Relaxed structures from a DFT study of C on Hf's site near the interface of monoclinic HfO2(001) on amorphous SiO2

They can include metastable forms and reference structures, such as a clean host or a free molecule. Learned potentials proposed many of the starting structures, and made any amorphous part.

A periodic cell (CHf49O178Si39), relaxed in r2SCAN:
267
Lattice="11.4649 0 0 0.1224 11.5557 0 0 0 26.6217" pbc="T T T"
O 0.585 4.09 0.041
O 7.827 8.832 0.024
O 10.497 1.851 0.117
O 3.109 8.814 0.067
O 3.547 11.472 0.074
O 1.248 6.772 0.162
O 6.469 4.618 0.394
O 9.718 5.344 0.374
O 5.862 6.765 0.422
O 7.421 0.27 0.616
O 2.861 2.416 0.578
C 5.583 5.554 0.641
Hf 5.671 11.322 0.591
O 0.651 9.431 0.774
Hf 10.292 9.021 0.977
O 4.48 5.182 1.167
Hf 0.779 2.246 1.26
Hf 9.119 0.725 1.391
Hf 4.789 3.088 1.492
Hf 0.319 5.689 1.483
Hf 2.396 10.03 1.487
Hf 8.316 4.54 1.568
Hf 6.914 8.047 1.649
O 1.24 0.389 1.815
O 8.306 2.618 1.823
O 5.809 9.693 1.799
O 10.648 7.273 2.052
O 5.48 1.433 2.409
O 7.721 6.213 2.507
O 10.109 10.686 2.455
O 0.896 3.809 2.589
O 10.777 1.763 2.732
O 3.172 8.505 2.703
O 8.59 8.637 2.74
O 6.341 3.981 2.85
O 3.887 11.025 2.779
O 1.678 6.188 2.931
O 9.981 4.909 2.975
O 3.531 2.99 3.132
O 8.098 0.522 3.281
O 5.785 7.54 3.352
O 1.187 9.777 3.379
Hf 7.116 2.243 3.728
Hf 9.463 6.958 3.731
Hf 4.756 9.337 3.699
Hf 0.326 11.55 3.651
Hf 2.469 4.611 3.906
Hf 3.925 1.054 4.025
Hf 1.779 7.968 4.123
Hf 8.643 10.293 4.113
Hf 10.785 3.322 4.15
Hf 6.239 5.703 4.156
O 1.911 0.858 4.418
O 8.816 2.98 4.548
O 4.262 5.362 4.473
O 6.625 9.996 4.45
O 11.199 7.483 4.592
O 5.805 1.305 5.053
O 8.169 5.918 5.109
O 10.515 10.553 5.087
O 1.214 3.628 5.166
O 3.646 8.226 5.207
O 11.112 1.484 5.349
O 4.319 10.74 5.339
O 6.568 3.771 5.419
O 8.929 8.367 5.378
O 2.035 6.044 5.501
O 3.542 2.133 5.874
O 10.435 4.474 5.888
O 8.237 11.316 5.928
O 5.92 6.611 6.024
O 1.343 8.941 5.952
Hf 1.558 1.726 6.316
Hf 10.832 8.612 6.348
Hf 6.239 10.94 6.28
Hf 8.431 4.059 6.363
Hf 3.903 6.362 6.415
Hf 9.872 0.407 6.721
Hf 5.283 2.746 6.731
Hf 0.7 5.068 6.844
Hf 7.67 7.339 6.793
Hf 3.088 9.64 6.755
O 2.115 11.439 7.042
O 6.689 9.114 7.107
O 8.966 2.253 7.155
O 4.358 4.544 7.174
O 11.297 6.868 7.288
O 6.179 1.039 7.662
O 1.608 3.353 7.737
O 10.856 10.265 7.664
O 8.543 5.65 7.783
O 3.979 7.943 7.8
O 4.755 10.507 7.935
O 0.074 1.277 7.964
O 6.987 3.619 8.018
O 9.314 8.189 8.041
O 2.414 5.907 8.088
O 8.798 0.076 8.525
O 4.228 2.413 8.537
O 1.988 9.292 8.527
O 11.083 4.689 8.633
O 6.627 7.019 8.684
Hf 7.891 1.87 8.915
Hf 1.067 11.101 8.891
Hf 3.3 4.205 9
Hf 5.647 8.802 8.956
Hf 10.197 6.527 9.1
Hf 4.687 0.588 9.29
Hf 0.135 2.88 9.394
Hf 9.365 9.827 9.366
Hf 7.071 5.199 9.456
Hf 2.476 7.549 9.48
O 2.688 0.241 9.674
O 7.375 9.527 9.732
O 9.615 2.421 9.894
O 5.071 4.872 9.887
O 0.508 7.08 9.956
O 11.247 10.118 10.222
O 6.574 0.831 10.262
O 2.001 3.169 10.319
O 8.937 5.39 10.434
O 4.415 7.727 10.412
O 5.119 10.226 10.523
O 0.443 0.983 10.557
O 7.316 3.288 10.551
O 2.815 5.596 10.672
O 9.67 7.928 10.73
O 4.301 1.62 11.071
O 2.099 8.836 11.132
O 8.955 10.95 11.145
O 11.235 3.866 11.271
Hf 2.301 1.196 11.536
O 6.692 6.104 11.532
Hf 9.197 3.617 11.611
Hf 7.048 10.449 11.612
Hf 4.69 5.907 11.663
Hf 0.108 8.248 11.732
Hf 6.115 2.183 11.807
Hf 10.738 11.525 11.85
Hf 3.849 9.454 11.919
Hf 1.543 4.577 12.052
Hf 8.402 7.013 12.367
O 7.514 8.743 12.371
O 3.029 11.139 12.364
O 4.992 3.838 12.52
O 1.457 6.889 12.619
O 10.987 9.828 12.736
O 9.629 1.648 12.811
O 7.2 0.657 12.892
O 2.522 2.872 12.853
O 4.014 7.694 13.017
O 7.591 3.063 13.061
O 9.347 4.911 13.122
O 10.473 7.052 13.149
O 5.461 10.486 13.102
O 0.693 0.653 13.151
O 3.274 5.38 13.309
O 4.764 1.567 13.608
Si 3.976 3.069 13.56
Si 2.719 6.879 13.623
Si 8.239 1.698 13.66
O 0.469 4.766 13.672
Si 10.586 5.581 13.944
Si 5.035 0.027 14.257
O 8.085 6.915 14.347
O 1.618 9.834 14.276
Si 0.851 11.301 14.48
O 3.831 3.442 15.081
O 2.337 7.419 15.105
O 3.944 10.988 15.104
O 10.816 11.036 15.09
O 8.202 1.681 15.283
O 6.135 0.258 15.406
O 10.441 5.441 15.549
Si 1.621 8.808 15.549
O 8.975 9.117 15.53
O 1.559 0.446 15.706
Si 8.224 7.674 15.744
O 11.529 8.616 15.911
Si 10.368 9.761 16.003
Si 6.887 1.404 16.247
O 6.749 7.91 16.334
Si 2.917 11.14 16.327
O 5.998 2.766 16.425
Si 4.595 3.602 16.482
O 4.735 5.201 16.672
O 2.41 9.631 16.719
O 8.986 6.894 16.978
Si 10.246 5.886 17.087
O 10.272 10.261 17.52
O 3.464 0.359 17.565
O 3.565 3.022 17.574
O 0.094 6.655 17.64
O 4.569 7.758 17.596
O 7.214 0.808 17.714
Si 6.087 8.348 17.723
Si 4.18 6.195 17.837
O 6.341 9.929 17.855
O 2.597 6.067 18.035
O 10.05 4.663 18.177
Si 3.136 1.715 18.406
O 1.563 1.705 18.737
Si 7.067 11.092 18.717
Si 1.208 6.398 18.775
O 4.963 5.667 19.148
O 6.685 7.677 19.085
Si 10.108 10.56 19.085
O 10.8 0.351 19.436
O 8.507 10.693 19.364
Si 10.759 4.359 19.638
O 4.057 1.745 19.716
O 0.717 5.138 19.664
O 1.365 7.697 19.703
Si 0.428 1.452 19.87
Si 6.162 6.405 19.931
O 5.999 11.38 19.893
O 11.044 2.815 19.983
O 10.783 9.373 19.965
O 7.385 5.389 20.164
O 1.859 10.124 20.487
Si 0.765 8.916 20.558
Si 4.88 0.787 20.715
O 9.832 4.892 20.853
O 1.214 0.992 21.237
Si 8.344 5.04 21.422
O 5.498 6.817 21.362
O 3.728 0.002 21.571
O 5.902 1.69 21.575
Si 2.248 11.234 21.619
O 5.275 4.194 21.887
O 7.803 3.634 22.086
O 0.603 8.5 22.116
Si 6.31 3.035 22.344
Si 5.074 5.702 22.452
O 8.271 6.294 22.464
O 3.566 5.777 22.968
O 1.831 10.602 23.07
Si 0.935 9.278 23.507
O 6.042 5.883 23.739
Si 7.437 6.683 23.816
O 6.121 2.637 23.913
O 7.11 8.232 24.107
O 11.005 9.756 24.159
O 10.257 0.656 24.345
O 11.211 3.031 24.424
O 1.821 4.583 24.376
Si 3.262 5.274 24.482
O 1.655 8.295 24.543
O 8.425 10.368 24.451
O 3.611 1.67 24.655
O 10.886 5.605 24.705
Si 9.934 10.725 24.848
Si 4.902 2.645 24.949
O 4.306 4.147 25.043
O 8.287 6.085 25.043
Si 0.399 4.377 25.053
Si 11.123 1.654 25.225
Si 7.312 9.435 25.195
O 3.378 6.538 25.435
O 5.991 10.298 25.549
Si 9.762 6.299 25.64
O 1.192 1.212 25.718
Si 2.311 7.678 25.914
Si 2.823 1.243 26.012
O 10.121 7.794 26.002
O 5.385 2.074 26.413
O 9.97 10.789 26.475

A periodic cell (CHf49O178Si39, charge -2), relaxed in r2SCAN:
267
Lattice="11.4649 0 0 0.1224 11.5557 0 0 0 26.6217" pbc="T T T"
O 0.565 4.075 0.021
O 10.468 1.836 0.119
O 1.19 6.792 0.14
O 3.095 8.793 0.09
O 3.504 11.443 0.082
O 6.997 4.732 0.166
O 9.76 5.398 0.369
C 5.81 5.147 0.542
O 2.757 2.364 0.575
O 7.375 0.227 0.705
O 5.709 6.414 0.683
O 0.64 9.459 0.742
Hf 5.595 11.365 0.777
Hf 10.295 9.023 0.991
Hf 0.749 2.238 1.258
Hf 9.086 0.712 1.419
Hf 4.568 3.337 1.526
Hf 0.321 5.682 1.489
Hf 2.38 10.019 1.502
Hf 8.394 4.527 1.592
Hf 6.839 7.909 1.604
O 1.22 0.373 1.83
O 3.317 4.804 1.845
O 5.795 9.601 1.8
O 8.315 2.59 1.854
O 10.613 7.291 2.038
O 5.453 1.455 2.42
O 7.751 6.186 2.543
O 10.086 10.661 2.466
O 0.825 3.773 2.58
O 3.157 8.491 2.729
O 8.52 8.621 2.72
O 3.951 10.998 2.717
O 10.758 1.731 2.752
O 6.319 4.034 2.785
O 10.039 4.951 3.002
O 1.457 6.271 3.022
O 8.091 0.517 3.325
O 3.545 2.837 3.367
O 5.799 7.516 3.403
O 1.164 9.762 3.364
Hf 7.061 2.246 3.651
Hf 2.583 4.646 3.682
Hf 9.449 6.972 3.708
Hf 4.764 9.286 3.695
Hf 0.321 11.543 3.657
Hf 3.96 1.002 4.041
Hf 10.818 3.322 4.143
Hf 1.751 7.959 4.15
Hf 8.626 10.263 4.101
Hf 6.254 5.678 4.16
O 1.917 0.777 4.449
O 8.798 3.017 4.514
O 4.287 5.375 4.53
O 6.613 10.002 4.454
O 11.156 7.553 4.605
O 5.835 1.276 5.076
O 1.242 3.61 5.14
O 8.176 5.912 5.13
O 10.504 10.536 5.096
O 3.644 8.21 5.232
O 11.1 1.467 5.348
O 4.317 10.689 5.345
O 6.544 3.76 5.391
O 8.889 8.373 5.387
O 2.034 6.076 5.503
O 10.443 4.453 5.899
O 3.57 1.996 5.982
O 1.329 8.953 5.982
O 8.239 11.27 5.959
O 5.93 6.594 6.06
Hf 1.566 1.731 6.283
Hf 8.435 4.045 6.314
Hf 10.813 8.614 6.346
Hf 6.238 10.937 6.272
Hf 3.894 6.347 6.398
Hf 9.87 0.398 6.703
Hf 5.286 2.728 6.724
Hf 0.74 5.048 6.775
Hf 7.667 7.327 6.786
Hf 3.084 9.633 6.753
O 8.952 2.236 7.142
O 6.678 9.103 7.12
O 2.095 11.423 7.062
O 4.345 4.517 7.177
O 11.286 6.847 7.266
O 6.191 1.032 7.683
O 1.629 3.352 7.741
O 10.851 10.272 7.682
O 8.545 5.643 7.79
O 3.979 7.943 7.821
O 4.753 10.512 7.945
O 0.072 1.288 7.965
O 6.991 3.62 8.004
O 9.321 8.189 8.049
O 2.418 5.907 8.091
O 8.806 0.079 8.544
O 1.987 9.289 8.55
O 4.271 2.424 8.586
O 11.099 4.682 8.624
O 6.636 7.021 8.711
Hf 7.891 1.867 8.896
Hf 5.647 8.798 8.945
Hf 1.066 11.103 8.876
Hf 3.301 4.197 8.986
Hf 10.214 6.507 9.062
Hf 4.696 0.585 9.287
Hf 0.142 2.883 9.37
Hf 7.08 5.191 9.429
Hf 9.367 9.826 9.358
Hf 2.481 7.542 9.463
O 2.692 0.242 9.683
O 7.377 9.531 9.739
O 9.616 2.431 9.891
O 5.076 4.886 9.887
O 0.509 7.085 9.949
O 11.244 10.106 10.234
O 6.579 0.822 10.274
O 2 3.158 10.326
O 8.935 5.388 10.439
O 4.411 7.721 10.429
O 7.311 3.285 10.544
O 5.12 10.22 10.53
O 0.44 0.977 10.559
O 2.81 5.585 10.674
O 9.668 7.918 10.74
O 4.306 1.602 11.096
O 2.095 8.838 11.14
O 8.955 10.944 11.161
O 11.235 3.874 11.272
Hf 2.302 1.19 11.525
Hf 9.199 3.626 11.591
Hf 4.695 5.915 11.644
O 6.694 6.104 11.551
Hf 7.047 10.444 11.606
Hf 0.105 8.252 11.715
Hf 6.118 2.182 11.797
Hf 10.738 11.518 11.842
Hf 3.838 9.454 11.914
Hf 1.543 4.572 12.038
Hf 8.408 7.013 12.344
O 7.516 8.741 12.379
O 3.025 11.14 12.385
O 4.991 3.833 12.521
O 1.451 6.892 12.614
O 11 9.831 12.749
O 9.63 1.639 12.82
O 7.193 0.657 12.902
O 2.517 2.869 12.855
O 4.004 7.717 13.039
O 7.593 3.066 13.056
O 9.354 4.907 13.125
O 5.46 10.48 13.112
O 0.684 0.659 13.16
O 10.474 7.056 13.159
O 3.278 5.389 13.305
O 4.76 1.565 13.628
Si 3.973 3.063 13.55
Si 2.713 6.883 13.615
Si 8.236 1.701 13.653
O 0.48 4.77 13.678
Si 10.592 5.582 13.938
Si 5.028 0.024 14.255
O 8.078 6.914 14.344
O 1.612 9.835 14.289
Si 0.84 11.299 14.476
O 3.819 3.445 15.073
O 2.318 7.412 15.106
O 3.942 10.988 15.119
O 10.808 11.039 15.104
O 8.187 1.689 15.284
O 6.125 0.252 15.415
O 8.964 9.12 15.539
O 10.444 5.444 15.551
Si 1.611 8.804 15.55
O 1.547 0.442 15.712
Si 8.211 7.675 15.732
O 11.52 8.621 15.925
Si 10.358 9.763 16.008
Si 6.873 1.407 16.241
O 6.739 7.923 16.335
Si 2.904 11.136 16.328
O 5.981 2.77 16.429
Si 4.575 3.602 16.473
O 4.704 5.203 16.669
O 2.402 9.625 16.725
O 8.967 6.894 16.974
Si 10.23 5.892 17.081
O 10.252 10.265 17.527
O 3.437 0.354 17.578
O 3.545 3.019 17.564
O 4.553 7.758 17.59
O 7.197 0.814 17.714
O 11.532 6.67 17.652
Si 6.073 8.347 17.725
Si 4.152 6.198 17.833
O 6.322 9.929 17.877
O 2.569 6.082 18.042
O 10.033 4.672 18.178
Si 3.115 1.718 18.406
O 1.541 1.724 18.735
Si 7.045 11.105 18.725
Si 1.181 6.418 18.787
O 4.93 5.663 19.142
O 6.663 7.663 19.082
Si 10.09 10.576 19.09
O 10.777 0.373 19.43
O 8.488 10.709 19.369
Si 10.726 4.381 19.65
O 4.036 1.76 19.715
O 0.682 5.165 19.681
O 1.344 7.722 19.706
Si 0.407 1.472 19.87
Si 6.129 6.395 19.933
O 5.979 11.406 19.898
O 11.023 2.835 19.984
O 10.767 9.396 19.974
O 7.345 5.367 20.147
O 1.84 10.148 20.489
Si 0.748 8.938 20.573
Si 4.863 0.816 20.728
O 9.786 4.905 20.855
O 1.193 1.014 21.232
Si 8.296 5.067 21.431
O 5.464 6.819 21.352
O 3.705 0.025 21.572
O 5.886 1.721 21.576
Si 2.224 11.256 21.63
O 5.237 4.208 21.901
O 7.763 3.671 22.118
O 0.587 8.521 22.124
Si 6.271 3.058 22.388
O 8.203 6.366 22.407
Si 5.042 5.719 22.468
O 3.528 5.822 22.95
O 1.792 10.63 23.068
Si 0.889 9.309 23.526
O 6.033 5.899 23.731
Si 7.4 6.759 23.793
O 6.075 2.639 23.938
O 6.976 8.29 24.07
O 10.94 9.788 24.123
O 1.766 4.594 24.323
O 10.173 0.661 24.357
O 11.173 3.02 24.421
Si 3.201 5.292 24.46
O 8.35 10.355 24.473
O 1.62 8.347 24.561
O 3.595 1.662 24.683
O 10.869 5.615 24.688
Si 9.856 10.723 24.86
Si 4.862 2.67 25.003
O 4.247 4.167 24.97
Si 0.363 4.373 25.046
O 8.325 6.196 24.963
Si 11.084 1.638 25.225
Si 7.191 9.461 25.221
O 3.322 6.554 25.41
Si 9.771 6.347 25.634
O 5.932 10.369 25.641
O 1.149 1.149 25.663
Si 2.272 7.686 25.928
Si 2.777 1.207 26.015
O 10.118 7.852 25.978
O 5.316 2.216 26.484
O 9.907 10.776 26.48
O 7.698 8.708 26.596

A periodic cell (CHf49O178Si39, charge -2), relaxed in r2SCAN:
267
Lattice="11.4649 0 0 0.1224 11.5557 0 0 0 26.6217" pbc="T T T"
O 0.519 4.183 0.035
O 3.492 11.421 0.02
O 3.152 8.61 0.112
O 10.482 1.777 0.178
C 5.544 6.841 0.269
O 0.893 9.867 0.275
O 6.283 4.322 0.372
O 9.561 5.403 0.424
O 0.828 7.231 0.365
O 2.768 2.376 0.502
O 7.422 0.273 0.608
Hf 5.652 11.44 0.681
Hf 10.784 9.024 0.915
Hf 0.798 2.239 1.245
Hf 7.898 4.475 1.337
Hf 9.112 0.681 1.424
Hf 2.506 10.039 1.417
Hf 4.77 3.294 1.451
Hf 0.149 5.673 1.59
Hf 6.998 8.06 1.749
O 3.683 4.875 1.84
O 5.882 9.702 1.836
O 1.323 0.416 1.855
O 8.335 2.626 1.855
O 10.543 7.35 2.093
O 5.531 1.481 2.385
O 10.146 10.627 2.421
O 0.896 3.786 2.536
O 7.737 6.163 2.5
O 3.216 8.543 2.737
O 3.979 11.027 2.702
O 10.825 1.711 2.778
O 6.332 4.006 2.884
O 1.547 6.263 2.917
O 8.517 8.636 2.893
O 1.039 9.631 3.04
O 3.512 2.794 3.229
O 10.245 5.066 3.153
O 8.132 0.502 3.296
O 5.779 7.518 3.362
Hf 2.695 4.653 3.564
Hf 0.381 11.515 3.604
Hf 7.158 2.256 3.694
Hf 4.81 9.334 3.705
Hf 9.492 6.949 3.765
Hf 3.996 1.034 4.009
Hf 10.886 3.349 4.139
Hf 1.79 7.954 4.092
Hf 8.694 10.282 4.131
Hf 6.287 5.704 4.166
O 1.967 0.68 4.473
O 8.872 3.01 4.539
O 6.668 9.989 4.494
O 4.33 5.337 4.56
O 11.216 7.542 4.617
O 5.873 1.285 5.055
O 1.308 3.631 5.107
O 8.191 5.918 5.144
O 10.561 10.556 5.077
O 3.679 8.223 5.219
O 4.368 10.708 5.345
O 11.167 1.479 5.364
O 6.611 3.759 5.425
O 2.069 6.121 5.465
O 8.969 8.38 5.46
O 1.371 9.078 5.844
O 3.608 2.058 5.912
O 10.497 4.445 5.93
O 5.957 6.647 6.04
O 8.286 11.316 5.956
Hf 1.609 1.737 6.266
Hf 8.49 4.05 6.338
Hf 10.884 8.624 6.349
Hf 6.283 10.95 6.279
Hf 3.922 6.362 6.385
Hf 9.927 0.42 6.702
Hf 5.318 2.744 6.717
Hf 0.795 5.061 6.749
Hf 3.118 9.651 6.733
Hf 7.705 7.342 6.804
O 6.736 9.128 7.146
O 2.175 11.461 7.097
O 9.004 2.248 7.166
O 4.404 4.541 7.192
O 11.357 6.873 7.274
O 6.221 1.052 7.678
O 1.665 3.363 7.723
O 10.89 10.288 7.669
O 8.583 5.656 7.794
O 4.005 7.966 7.811
O 4.789 10.521 7.945
O 0.114 1.291 7.973
O 7.035 3.626 8.023
O 2.457 5.917 8.072
O 9.368 8.189 8.078
O 8.834 0.082 8.54
O 1.967 9.27 8.488
O 4.271 2.417 8.559
O 11.144 4.696 8.619
O 6.656 7.023 8.707
Hf 7.925 1.87 8.905
Hf 5.675 8.808 8.947
Hf 1.102 11.11 8.876
Hf 3.331 4.206 8.975
Hf 10.254 6.513 9.068
Hf 4.72 0.594 9.284
Hf 0.171 2.897 9.363
Hf 7.112 5.197 9.435
Hf 2.502 7.555 9.45
Hf 9.39 9.836 9.358
O 2.727 0.211 9.712
O 7.405 9.525 9.758
O 9.65 2.429 9.906
O 5.106 4.876 9.896
O 0.541 7.091 9.957
O 11.263 10.118 10.228
O 6.597 0.832 10.272
O 2.025 3.166 10.316
O 8.965 5.389 10.435
O 4.43 7.726 10.421
O 5.147 10.226 10.533
O 0.474 0.985 10.56
O 7.343 3.29 10.555
O 2.834 5.594 10.658
O 9.698 7.919 10.757
O 4.327 1.62 11.089
O 2.116 8.869 11.108
O 8.972 10.964 11.159
O 11.262 3.884 11.271
Hf 2.326 1.196 11.53
O 6.718 6.122 11.547
Hf 9.226 3.634 11.598
Hf 4.718 5.925 11.634
Hf 7.07 10.454 11.614
Hf 0.122 8.274 11.713
Hf 6.139 2.196 11.799
Hf 10.754 11.544 11.833
Hf 3.852 9.473 11.907
Hf 1.567 4.586 12.024
Hf 8.427 7.026 12.359
O 7.552 8.761 12.401
O 3.046 11.155 12.411
O 5.012 3.841 12.526
O 1.473 6.917 12.596
O 11.016 9.856 12.741
O 9.645 1.654 12.834
O 2.533 2.882 12.848
O 7.209 0.674 12.904
O 4.017 7.742 13.035
O 7.612 3.084 13.066
O 9.382 4.93 13.121
O 5.476 10.489 13.113
O 0.687 0.66 13.167
O 10.49 7.087 13.183
O 3.299 5.407 13.287
Si 3.987 3.073 13.548
O 4.766 1.573 13.629
Si 2.73 6.898 13.603
Si 8.248 1.717 13.663
O 0.51 4.8 13.671
Si 10.62 5.604 13.937
Si 5.026 0.029 14.254
O 1.609 9.819 14.282
O 8.048 6.908 14.351
Si 0.825 11.278 14.47
O 3.823 3.462 15.068
O 2.327 7.402 15.099
O 3.941 10.99 15.118
O 10.796 11.008 15.105
O 8.183 1.702 15.294
O 6.124 0.257 15.413
O 10.462 5.456 15.548
Si 1.611 8.788 15.544
O 8.954 9.082 15.574
O 1.53 0.421 15.709
Si 8.174 7.649 15.751
O 11.521 8.595 15.92
Si 10.354 9.732 16.015
Si 6.866 1.41 16.245
Si 2.892 11.123 16.32
O 5.965 2.766 16.444
O 6.71 7.905 16.371
Si 4.556 3.596 16.482
O 4.682 5.193 16.704
O 2.398 9.611 16.717
O 8.904 6.828 16.979
Si 10.195 5.866 17.078
O 10.262 10.236 17.534
O 3.414 0.338 17.577
O 3.509 3 17.551
O 4.491 7.757 17.565
O 7.185 0.808 17.716
O 11.448 6.686 17.694
Si 6.006 8.352 17.736
Si 4.082 6.202 17.83
O 6.269 9.936 17.861
O 2.492 6.075 17.999
O 10.017 4.616 18.141
Si 3.078 1.701 18.395
O 1.502 1.702 18.724
Si 7.016 11.095 18.715
Si 1.126 6.407 18.79
O 6.527 7.71 19.143
Si 10.065 10.547 19.091
O 4.807 5.701 19.18
O 8.458 10.672 19.349
O 10.741 0.349 19.441
Si 10.681 4.348 19.628
O 3.992 1.745 19.709
O 0.63 5.149 19.682
O 1.325 7.699 19.718
Si 0.375 1.449 19.867
O 5.96 11.405 19.896
O 10.992 2.812 19.988
Si 5.995 6.433 19.985
O 10.735 9.37 19.986
O 7.231 5.424 20.172
O 1.804 10.132 20.488
Si 0.721 8.916 20.579
Si 4.822 0.799 20.717
O 9.694 4.869 20.796
O 1.166 1 21.228
Si 8.223 5.072 21.405
O 5.314 6.809 21.414
O 5.82 1.72 21.574
Si 2.191 11.24 21.627
O 3.795 11.553 21.56
O 5.059 4.185 21.91
O 7.647 3.691 22.077
O 0.574 8.498 22.129
Si 6.162 3.077 22.366
O 8.228 6.351 22.413
Si 4.937 5.687 22.529
O 1.756 10.62 23.068
O 3.481 5.86 23.164
Si 0.864 9.296 23.528
O 6.066 5.765 23.671
Si 7.372 6.709 23.769
O 5.999 2.674 23.923
O 6.889 8.232 24.003
O 10.904 9.739 24.12
O 1.609 4.364 24.202
O 10.107 0.594 24.428
O 10.928 3.031 24.523
Si 2.984 5.139 24.541
O 8.321 10.254 24.478
O 3.522 1.619 24.591
O 1.612 8.337 24.559
O 10.825 5.688 24.778
Si 9.815 10.633 24.902
Si 4.783 2.608 24.972
O 8.233 6.168 25.008
O 4.112 4.094 25.074
Si 0.238 4.362 25.054
Si 7.113 9.392 25.172
Si 11.011 1.607 25.257
O 1.113 1.2 25.625
O 2.683 6.237 25.639
O 5.903 10.37 25.585
Si 9.671 6.38 25.717
O 5.104 6.709 25.873
Si 2.748 1.194 25.965
Si 2.063 7.7 26.009
O 9.964 7.909 26.037
O 5.247 1.979 26.394
O 7.491 8.571 26.532
O 9.865 10.646 26.523
